First-principles data

With DFT (PBEsol), we obtain for rhombohedral LaIrH₆ (R3̄m) (at the lattice parameters of LaCrH₆) a modulus of rigidity (Hill average) of 48.65 GPa, a Young's modulus E in the Hill approximation of 120.2 GPa, a C11 of 158.1 GPa, a C12 of 41.87 GPa, a C13 of 42.66 GPa and a C33 of 117.7 GPa.